First-principles data

Crystal	Case	Functional	Remark	Result
amorphous oxide of In and Zn in the atomic ratio 5:1	In atom (bonded to 5 O and 1 H; to 5 O without the defect; 2.04 Å from the defect) at interstitial H (charge -1; as H on metal; nearest metals In at 1.9 Å, In at 2.0 Å, In at 2.8 Å, Zn at 3.0 Å and In at 3.2 Å)	r2SCAN meta-GGA	such values missed their lab check, which had only other elements; a learned potential made the glass; usually not the lowest form at this charge; includes a lasting rearrangement of the glass	¹¹⁵In C_Q 159 MHz; asymmetry η<sub>Q</sub> of the quadrupole coupling tensor 0.18
amorphous oxide of In and Ga in the atomic ratio 2:1	In atom (neighbours O at 2.07, 2.09, 2.16, 2.23, 2.37 and 2.55 Å; nearest metal Ga at 3.20 Å; 3.06 Å from the defect) at interstitial H (charge +1; as a hydroxyl; nearest metals In at 2.5 Å, In at 2.5 Å, In at 2.8 Å, In at 3.0 Å and In at 3.1 Å)	r2SCAN meta-GGA	such values missed their lab check, which had only other elements; a learned potential made the glass; the sign means little, as η is near 1	¹¹⁵In C_Q 299 MHz; asymmetry η<sub>Q</sub> of the quadrupole coupling tensor 0.90
amorphous In-Ga-Zn oxide (In:Ga:Zn = 3:1:1)	In atom (bonded to 5 O and 1 H; to 5 O without the defect; 2.44 Å from the defect) at an O vacancy with one H 2.7 Å away (charge -1; as H on metal; the missing O was bonded to 4 In; the metals nearest to the vacant site are In at 1.9 Å, In at 2.3 Å, In at 2.6 Å, In at 2.7 Å and In at 2.8 Å)	LAK on r²SCAN geometries	such values missed their lab check, which had only other elements; a learned potential made the glass; it may ionize in a larger cell; metals trap two of the electrons, and in HSE06 such forms are almost never as stable as charge +1	¹¹⁵In C_Q -181 MHz
amorphous oxide of In and Zn in the atomic ratio 2:1	In atom (bonded to 6 O; to 4 O without the defect; 3.90 Å from the defect) at an O vacancy (charge +2; the missing O was bonded to 3 In; nearest metals In at 2.0 Å, In at 2.5 Å, In at 3.4 Å, In at 3.5 Å and In at 3.7 Å)	LAK on r²SCAN geometries	such values missed their lab check, which had only other elements; a learned potential made the glass	¹¹⁵In C_Q 251 MHz
amorphous phase of In-Ga-Zn-O with 4:1:1 cation stoichiometry	In atom (bonded to 6 O at 2.12 to 2.29 Å), defect-free, quenched sample 7	HSE06 on r²SCAN geometries	such values missed their lab check, which had only other elements; a learned potential made the glass	¹¹⁵In C_Q -191 MHz
a-In<sub>2</sub>O<sub>3</sub>	In atom (bonded to 6 O; 3.66 Å from the defect) at an O vacancy with one H 3.3 Å away (charge -1; as H on metal; the missing O was bonded to 3 In; the metals nearest to the vacant site are In at 1.4 Å, In at 1.9 Å, In at 2.3 Å, In at 3.1 Å and In at 3.8 Å)	HSE06 on r²SCAN geometries	such values missed their lab check, which had only other elements; a learned potential made the glass; metals trap two of the electrons, and in HSE06 such forms are almost never as stable as charge +1; the sign means little, as η is near 1	¹¹⁵In C_Q 123 MHz
amorphous oxide of In and Ga in the atomic ratio 1:2	In atom (neighbours O at 2.04, 2.07, 2.13, 2.23, 2.33 and 2.59 Å; nearest metal Ga at 3.15 Å; 2.71 Å from the defect) at interstitial H (charge +1; as a hydroxyl; nearest metals Ga at 2.5 Å, Ga at 2.7 Å, Ga at 2.7 Å, In at 2.7 Å and Ga at 3.3 Å)	r2SCAN meta-GGA	such values missed their lab check, which had only other elements; a learned potential made the glass; the sign means little, as η is near 1	¹¹⁵In C_Q 383 MHz; asymmetry η<sub>Q</sub> of the quadrupole coupling tensor 0.94
amorphous In-Ga oxide (In:Ga = 3:1)	In atom (neighbours O at 2.09, 2.18, 2.21, 2.34 and 2.43 Å; H at 1.74 Å; nearest metal Ga at 3.11 Å; 1.74 Å from the defect) at interstitial H (charge -1; as H on metal; nearest metals In at 1.7 Å, In at 2.1 Å, In at 2.9 Å, Ga at 3.0 Å and In at 3.6 Å)	HSE06 on r²SCAN geometries	such values missed their lab check, which had only other elements; a learned potential made the glass; usually not the lowest form at this charge; includes a lasting rearrangement of the glass	¹¹⁵In C_Q -249 MHz; asymmetry η<sub>Q</sub> of the quadrupole coupling tensor 0.35
amorphous phase of In-Ga-Zn-O with 3:2:1 cation stoichiometry	In atom (bonded to 5 O; 3.80 Å from the defect) at an O vacancy holding one H (charge +1; as H on metal; the missing O was bonded to 1 In, 1 Ga and 2 Zn; nearest metals Ga at 1.9 Å, Zn at 2.3 Å, In at 2.5 Å, Zn at 2.6 Å and Ga at 3.2 Å)	HSE06 on r²SCAN geometries	such values missed their lab check, which had only other elements; a learned potential made the glass; includes a lasting rearrangement of the glass	¹¹⁵In C_Q 179 MHz